O interstitial near the SiO<sub>2</sub>/4H-SiC(1-100) interface, depth of 0.1 Å in amorphous SiO<sub>2</sub> from interface 2, 3 Si neighbor(s) in charge state +2, 2 Si neighbor(s) in charge state -2 by r2SCAN (remark: one site in one model; a metastable level in HSE06; its rebonding leaves an atom further out short of a bond; its depth differs with its charge; the same calculation in HSE06 missed its lab check) → transition level above valence band of 4H-SiC (-1/-2) 2.41 eV